Computed values

crystal	symmetry	case	functional	mean distance to the nearest neighbour [Å]	shortest distance from Te to its first shell of neighbours [Å]	longest distance from Te to its first shell of neighbours [Å]
ordered AuGaTe$_{1.5}$Se$_{0.5}$	C2	-3.6% biaxial strain in the (001) plane, other dimensions held	r²SCAN	2.508	2.570	2.693